First-principles data

monoclinic SnPb₅S₂Se₄ in C2/m
functional: PBEsol
remark: doubtful: the cell and its end members may not have kept one structure
mixing energy relative to Pb₃SSe₂ and Sn₃SSe₂ in the Immm structure: 4.419 meV/atom

orthorhombic CaNi₂PtAl₂ in Cmmm
functional: r²SCAN
density: 7.176 g/cm3
mean nearest-neighbour distance: 2.542 Å
lattice parameter a: 5.190 Å
cell length b: 9.484 Å
c lattice constant: 3.822 Å
average bond length from Ni to its 8 closest atoms: 2.530 Å

rhombohedral Pb₄HgSe₃Te₂ in R3m
functional: HSE06
remark: without LO-TO splitting
highest-frequency Γ mode without LO–TO splitting: 144 1/cm

monoclinic Al₄Se₃S₃ in Cm, -1% uniaxial strain along [001]
functional: HSE06+D3(BJ)
calculated E_g^dir: 2.294 eV
E_strain: 0.721 meV/atom
σ (uniaxial, tension positive): -1.126 GPa

orthorhombic MgY₂Rh₂ in Immm
functional: HSE06
electronic DOS in a window of about ±0.2 eV centered on the Fermi energy: 0.412 states/eV per atom

monoclinic PbSn₅Se₆ in C2/m, +2.4% shear strain between [001] and [010]
functional: PBEsol
remark: without LO-TO splitting
highest-frequency Γ mode without LO–TO splitting: 145 1/cm

tetragonal Co₄PdPt₃ in I4/mmm
functional: r²SCAN
calculated electronic band gap: 0.00 eV

Sn2SSeTe2 in P3m1
functional: optB88-vdW
ΔE_f: -0.19 eV atom⁻¹

orthorhombic Sr₂CdSb₂ in Cmc2₁
functional: r²SCAN
min. optical phonon freq. at Γ (imag. as negative): 52.10 1/cm

BaIn2 in P63/mmc
functional: vdW-DF3-opt2
remark: doubtful
electronic DOS in a window of about ±0.4 eV centered on the Fermi energy: 0.209 states/eV per atom

monoclinic Tl₂BaSn₂Te₄ in C2/m
functional: MS1
ΔE_f: -0.58 eV atom⁻¹

orthorhombic CoAl₃ in Cmcm
functional: PBEsol
electronic DOS in a window of about ±0.2 eV centered on the Fermi energy: 0.455 states/eV per atom
Hill shear modulus: 61.48 GPa
VRH Young's modulus: 159.0 GPa
polycrystalline Poisson's ratio ν (Hill average): 0.293
longitudinal acoustic velocity (polycrystalline average): 6.987 km/s
speed of sound (shear waves, polycrystal): 3.777 km/s